Simulation summary

crystal, symmetry, method, result
Br6 Eu1 Fr2 Li1, #225, r²SCAN+rVV10, shortest Li–Br bond length 2.71 Å; shortest Eu–Br bond length 2.84 Å; shortest Fr–Br bond length 3.93 Å
full-Heusler Fe2TaAl, Fm-3m, r2SCAN, shortest Fe–Al bond length 2.54 Å; shortest Fe–Ta bond length 2.54 Å
Mg8 Pd1, #139, r2SCAN, shortest Mg–Pd bond length 2.82 Å; shortest Mg–Mg distance 2.99 Å
Li1 Na1 Se3 Zr1, #11, r2SCAN, shortest Li–Se bond length 2.56 Å; shortest Zr–Se bond length 2.58 Å; shortest Na–Se bond length 2.90 Å
SrAgAuGa2, Imm2, r2SCAN, shortest Au–Ga bond length 2.54 Å; shortest Ag–Ga bond length 2.57 Å; shortest Ga–Ga distance 2.63 Å; shortest Sr–Au bond length 3.38 Å
Cd2 F9 Fr3 Na1, #164, r2SCAN, shortest Cd–F bond length 2.16 Å; shortest Na–F bond length 2.36 Å; shortest Fr–F bond length 3.15 Å
O6 Sb1 Tl1 W1, #46, r2SCAN, shortest W–O bond length 1.76 Å; shortest Sb–O bond length 1.96 Å; shortest Tl–O bond length 2.79 Å
Ag2 As1 Sc1 Se4, #74, r2SCAN, shortest As–Se bond length 2.72 Å; shortest Sc–Se bond length 2.72 Å; shortest Ag–Se bond length 2.84 Å
Ba3 In2 Sn7, #166, r2SCAN, shortest In–Sn bond length 3.05 Å; shortest Sn–Sn distance 3.09 Å; shortest Ba–Sn bond length 3.75 Å; shortest Ba–In bond length 3.82 Å
Zr2Te3, C2/c, r²SCAN+rVV10, shortest Zr–Te bond length 2.85 Å
Dy1 Ge2 Pt2, #139, r2SCAN, shortest Ge–Ge distance 2.42 Å; shortest Pt–Ge bond length 2.50 Å; shortest Dy–Pt bond length 3.27 Å
Al2 Ir3 Ti3, #160, r2SCAN, shortest Ir–Al bond length 2.60 Å; shortest Ti–Ir bond length 2.65 Å; shortest Ti–Ti distance 2.67 Å
Ca1 F6 Mg2, #12, r2SCAN, shortest Mg–F bond length 1.94 Å; shortest Ca–F bond length 2.26 Å
F5 H8 N2 Ti1, #62, r²SCAN+U+rVV10, shortest N–H bond length 1.02 Å; shortest H–F bond length 1.83 Å; shortest Ti–F bond length 1.89 Å
Co3 Ir1 Zr2, #166, r2SCAN, shortest Co–Co distance 2.41 Å; shortest Co–Ir bond length 2.61 Å; shortest Zr–Co bond length 2.85 Å
At1 In1 O1, #59, r²SCAN+rVV10, shortest In–O bond length 2.15 Å; shortest In–At bond length 2.97 Å
ZrRhIrSn, I-4m2, r2SCAN, shortest Rh–Sn bond length 2.84 Å; shortest Zr–Ir bond length 2.84 Å; shortest Zr–Rh bond length 2.84 Å
(C3H5ON2)(NO3), #9, r²SCAN+rVV10, shortest H–O bond length 1.02 Å; shortest H–N bond length 1.04 Å; shortest C–H bond length 1.07 Å; shortest O–N bond length 1.23 Å; shortest C–N bond length 1.33 Å
Ba6 Br3 I1 Pt2, #12, r²SCAN+rVV10, shortest Ba–Pt bond length 2.98 Å; shortest Ba–Br bond length 3.30 Å; shortest Ba–I bond length 3.46 Å
Li1 Pa2 Pt3, #12, r2SCAN, shortest Li–Pt bond length 2.64 Å; shortest Pa–Pt bond length 2.87 Å
Ge1 O5 Tl1 U1, #15, r²SCAN+U, shortest Ge–O bond length 1.76 Å; shortest U–O bond length 2.09 Å; shortest Tl–O bond length 2.67 Å
Cl8 Ga2 Hg1, #12, r²SCAN+rVV10, shortest Ga–Cl bond length 2.13 Å; shortest Hg–Cl bond length 2.67 Å
Li2MgGeCl6, R3, r2SCAN, shortest Mg–Cl bond length 2.49 Å; shortest Li–Cl bond length 2.50 Å; shortest Ge–Cl bond length 2.62 Å
RbAcHgO3, P21/m, r2SCAN, shortest Hg–O bond length 1.95 Å; shortest Ac–O bond length 2.50 Å; shortest Rb–O bond length 2.77 Å
Ag2 Cu1 O6 Pt2, #12, r2SCAN, shortest Cu–O bond length 1.98 Å; shortest Pt–O bond length 2.02 Å; shortest Ag–O bond length 2.09 Å
Mg7 Sb1, #225, r2SCAN, shortest Mg–Mg distance 3.18 Å; shortest Mg–Sb bond length 3.18 Å
C26H34N4O10, P-1, r²SCAN+rVV10, shortest H–O bond length 0.97 Å; shortest H–N bond length 1.04 Å; shortest C–H bond length 1.08 Å; shortest C–O bond length 1.25 Å; shortest C–N bond length 1.34 Å; shortest C–C distance 1.36 Å
Mn1 Ni2 Zn1, #225, r2SCAN, shortest Mn–Ni bond length 2.49 Å; shortest Ni–Zn bond length 2.49 Å
cubic CsClO4, -, r2SCAN, shortest Cl–O bond length 1.45 Å; shortest Cs–O bond length 3.33 Å
ordered Sr0.2Ca0.8Au, #123, r2SCAN, shortest Ca–Au bond length 3.10 Å; shortest Sr–Au bond length 3.29 Å
Bi1 Ge3 La2 Rh4, #115, r2SCAN, shortest Rh–Ge bond length 2.43 Å; shortest Rh–Bi bond length 2.67 Å; shortest La–Rh bond length 3.27 Å
Ag4 Br2 S1, #11, r²SCAN+rVV10, shortest Ag–S bond length 2.42 Å; shortest Ag–Br bond length 2.57 Å